## HCHO* dissociation to HCO* + H* on O/Mo(110) with 10.7 O atoms/nm², slab area 1.12 × 10⁻¹⁴ cm² per cell
rev-vdW-DF2 results
remark: the layer has a lower arrangement that the search missed
transition-state C–H bond length for the bond being broken: 1.55 Å
magnitude of the TS imaginary frequency with the slab atoms held fixed: 852 cm^-1
q_Bader(ads) at the TS: -0.81 e
change in forward activation energy on including zero-point energy: -0.13 eV